First-principles data

1. Si(100)-(2×1), with one F on each dimer atom, etch step (*Si)2(*SiF)SiF → the surface without it + SiF2(g) (SiF2 leaving, with its neighbour's F), 1.18 nm² cell: r2SCAN+rVV10 (remark: this method missed its lab check on barriers; for the first to leave a perfect terrace; the products lie above the transition state; the saddle covers only part of the step) activation energy Ea 1.99 eV
2. amorphous SiO2 film surface with an areal OH density of 4.1/nm², reaction O-H* + Ta(NtBu)(NMe2)3 → O-Ta(NtBu)(NMe2)2* + HNMe2 (Ta(NtBu)(NMe2)3 = (tert-butylimido)tris(dimethylamido)tantalum), lateral cell area: 1.45 nm²: rev-vdW-DF2//r2SCAN+rVV10 (remark: r2SCAN+rVV10 missed its lab check on barriers; a lower path may exist; one patch of a glass that a learned potential made; the saddle may be that of another motion; the slab has a lower form) activation energy from the adsorbed state 0.11 eV, transition-state energy relative to the separated reactants -1.20 eV